{"compound": "CaMg4Ag2", "space_group": "#136", "system": "neutral Ca vacancy defect, 28-atom cell", "method": "optPBE-vdW", "mean density of states in a window of roughly ±0.4 eV centred on EF [states/eV per atom]": 0.416}
{"compound": "Zr4AuN3", "space_group": "#194", "method": "r2SCAN", "mean density of states in a window of roughly ±0.4 eV centred on EF [states/eV per atom]": 0.396}
{"compound": "HfZr4Nb2N7", "space_group": "#8", "system": "neutral N vacancy defect (site 4 of 7), 42-atom cell", "method": "mBEEF", "mean density of states in a window of roughly ±0.4 eV centred on EF [states/eV per atom]": 0.329}
{"compound": "Ca2Ni12P7", "space_group": "#174", "method": "HSE03", "mean density of states in a window of roughly ±0.4 eV centred on EF [states/eV per atom]": 0.419}
{"compound": "LaCu2O4", "space_group": "#88", "system": "neutral O vacancy defect, 28-atom cell", "method": "BEEF-vdW", "mean density of states in a window of roughly ±0.4 eV centred on EF [states/eV per atom]": 0.379, "electron spin polarization in an energy window around EF [%]": 7.91, "net spin magnetic moment per cell [μ_B]": 2.765, "largest local magnetic moment (spin contribution) [μ_B]": 0.360}
{"compound": "V2NbMoS8", "space_group": "#44", "system": "Hf at the vanadium position, 1 in 4", "method": "r2SCAN+D3(BJ)", "mean density of states in a window of roughly ±0.4 eV centred on EF [states/eV per atom]": 0.420, "electron spin polarization in an energy window around EF [%]": 30.17, "net spin magnetic moment per cell [μ_B]": 3.12, "largest local magnetic moment (spin contribution) [μ_B]": 1.099}
{"compound": "SrLa2Bi9", "space_group": "#123", "system": "neutral native La interstitial, 24-atom cell", "method": "PBEsol", "remark": "doubtful", "mean density of states in a window of roughly ±0.4 eV centred on EF [states/eV per atom]": 0.490}
{"compound": "Ba2Ni2Si3Ge", "space_group": "#6", "method": "HSE06", "mean density of states in a window of roughly ±0.4 eV centred on EF [states/eV per atom]": 0.412, "mixing enthalpy with respect to Cmcm BaNiGe2 and Cmcm BaNiSi2 [meV per atom]": -12.45}
{"compound": "La4GePTe2", "space_group": "#10", "system": "S at the P position, 1 in 4", "method": "HSE06", "mean density of states in a window of roughly ±0.4 eV centred on EF [states/eV per atom]": 0.295}
{"compound": "Sc4Rh8Zn2InGe", "space_group": "#12", "method": "PBEsol", "mean density of states in a window of roughly ±0.4 eV centred on EF [states/eV per atom]": 0.267, "GH [GPa]": 78.33, "aggregate Young's modulus Y (VRH) [GPa]": 204.8, "maximum phonon frequency at Γ (simulation cell) [cm⁻¹]": 275.5, "mixing enthalpy with respect to R-3m Sc2Rh4ZnIn and R-3m Sc2Rh4ZnGe [meV per atom]": -3.139, "Poisson's ratio νH in the Hill approximation": 0.307}
{"compound": "1T-vanadium(IV) selenide", "system": "I at the Se position, 1 in 18", "method": "N12", "mean density of states in a window of roughly ±0.4 eV centred on EF [states/eV per atom]": 0.740, "electron spin polarization in an energy window around EF [%]": 9.64, "net spin magnetic moment per cell [μ_B]": 2.387, "largest local magnetic moment (spin contribution) [μ_B]": 0.602}
{"compound": "InGa4AsSb4", "space_group": "#160", "system": "neutral native Ga interstitial, 30-atom cell", "method": "LDA", "mean density of states in a window of roughly ±0.4 eV centred on EF [states/eV per atom]": 0.135}
{"compound": "CaSc2Zn9", "space_group": "#12", "method": "r2SCAN", "mean density of states in a window of roughly ±0.4 eV centred on EF [states/eV per atom]": 0.516}
{"compound": "molybdenum triboride", "space_group": "#166", "system": "Al at the B position, 1 in 24", "method": "PBEsol", "mean density of states in a window of roughly ±0.4 eV centred on EF [states/eV per atom]": 0.142}
{"compound": "RhCo3", "space_group": "#166", "method": "LDA", "mean density of states in a window of roughly ±0.4 eV centred on EF [states/eV per atom]": 1.426, "electron spin polarization in an energy window around EF [%]": -26.30, "largest local magnetic moment (spin contribution) [μ_B]": 1.651}
{"compound": "MgSc4Ir2Cu", "space_group": "R-3m", "method": "r2SCAN+SOC", "mean density of states in a window of roughly ±0.4 eV centred on EF [states/eV per atom]": 0.594}
{"compound": "B2 PdCu", "space_group": "#221", "method": "mBEEF", "mean density of states in a window of roughly ±0.4 eV centred on EF [states/eV per atom]": 1.097}
{"compound": "Zr2V3Al", "space_group": "R-3m", "method": "PBEsol", "mean density of states in a window of roughly ±0.4 eV centred on EF [states/eV per atom]": 1.502, "GH [GPa]": 42.30, "aggregate Young's modulus Y (VRH) [GPa]": 115.3, "elastic stiffness c11 [GPa]": 188.9, "elastic stiffness c12 [GPa]": 130.2, "elastic stiffness c13 [GPa]": 98.90}
{"compound": "MgScCo4B4", "space_group": "#123", "system": "neutral Co antisite on the B site (site 2 of 2), 40-atom cell", "method": "PBEsol", "mean density of states in a window of roughly ±0.4 eV centred on EF [states/eV per atom]": 0.528}
{"compound": "Mg2Y4MnCrB2", "space_group": "#139", "method": "HSE06", "remark": "doubtful: the average over energy may be far from the value at the Fermi level itself, and can even change the other way", "mean density of states in a window of roughly ±0.4 eV centred on EF [states/eV per atom]": 0.502}
{"compound": "alpha-ditantalum carbide", "system": "Co at the Ta position, 1 in 18", "method": "r2SCAN", "mean density of states in a window of roughly ±0.4 eV centred on EF [states/eV per atom]": 0.333}
{"compound": "Ca3YAl8", "space_group": "#156", "system": "Sc at the Ca position (next to 12 Al and 4 Ca), 1 in 9", "method": "EV93", "mean density of states in a window of roughly ±0.4 eV centred on EF [states/eV per atom]": 0.528}
{"compound": "Au10Zn2Bi", "space_group": "#2", "system": "neutral Au vacancy defect (14-fold site), 26-atom cell", "method": "HSE06", "mean density of states in a window of roughly ±0.4 eV centred on EF [states/eV per atom]": 0.273}
{"compound": "Hf2TiS2Se4", "space_group": "#164", "system": "neutral Ti antisite on the Hf site, 36-atom cell", "method": "MVS", "remark": "doubtful: the average over energy may be far from the value at the Fermi level itself, and can even change the other way", "mean density of states in a window of roughly ±0.4 eV centred on EF [states/eV per atom]": 0.177}
{"compound": "rutile ruthenium oxide", "system": "Zr at the Ru position, 12.5% Zr", "method": "HSE06", "mean density of states in a window of roughly ±0.4 eV centred on EF [states/eV per atom]": 0.236}
{"compound": "MoZr2N3", "space_group": "P21/m", "method": "PBEsol", "mean density of states in a window of roughly ±0.4 eV centred on EF [states/eV per atom]": 0.389, "GH [GPa]": 144.5, "aggregate Young's modulus Y (VRH) [GPa]": 371.3, "maximum phonon frequency at Γ (simulation cell) [cm⁻¹]": 586.2, "Poisson's ratio νH in the Hill approximation": 0.285, "polycrystalline P-wave velocity [km/s]": 7.754}
{"compound": "Ta3WCu4Al4", "space_group": "#8", "system": "Nb at the Ta position (next to 7 Al, 5 Cu, 1 Ta and 3 W), 1 in 9", "method": "PBEsol", "mean density of states in a window of roughly ±0.4 eV centred on EF [states/eV per atom]": 0.427}
{"compound": "InBi", "space_group": "P-6m2", "system": "Hg substituting for In, 1 in 18", "method": "HSE06", "remark": "doubtful: the cells may differ in a second way, such as a distortion that only some of them made, so their differences needn't come from the stated change", "mean density of states in a window of roughly ±0.4 eV centred on EF [states/eV per atom]": 0.429}
{"compound": "GeTe", "system": "Se substituting for Te in a sheet, 25% Se", "method": "PBEsol", "mean density of states in a window of roughly ±0.4 eV centred on EF [states/eV per atom]": 0.001}
{"compound": "δ-WN", "space_group": "P-6m2", "system": "La substituting for W, 12.5% La", "method": "optPBE-vdW", "mean density of states in a window of roughly ±0.4 eV centred on EF [states/eV per atom]": 0.445}
{"compound": "Nb2RhAl3", "space_group": "#194", "method": "r2SCAN+D3(BJ)-ATM", "mean density of states in a window of roughly ±0.4 eV centred on EF [states/eV per atom]": 0.559}
{"compound": "HfNb5Mn4Ru2", "space_group": "#107", "system": "far pair", "method": "LDA", "mean density of states in a window of roughly ±0.4 eV centred on EF [states/eV per atom]": 0.732}